an extra V atom in amorphous Ta50N32O18, relaxed from the largest voids, mean over sites
functional: RPBE on r2SCAN geometries
remark: the same calculation in r2SCAN missed its lab check; a learned potential made the glass; an estimate, as the glass settled further at some sites; other atoms move most in some hops; some hops don't start from their lowest state; single hops understate the barrier to diffusion
solution energy at the easiest hop's saddle (against bulk V): 1.35 eV